Computed values

PET-OMat-S (machine-learned potential) predicts that HfMn<sub>6</sub>Sn<sub>6</sub> [P6/mmm, #191] (-1.5% isotropic strain within the (0001) plane) has an E<sub>strained</sub> − E<sub>unstrained</sub> of 5.859 meV per atom and a mean in-plane stress (negative in compression) of -3.672 GPa.
DFT-PBEsol gives GaAlO3 [Cm] (+2% uniaxial strain along [001], other dimensions held) an E<sub>strained</sub> − E<sub>unstrained</sub> of 4.034 meV per atom and an applied uniaxial stress (σ > 0 for tension) of 6.817 GPa.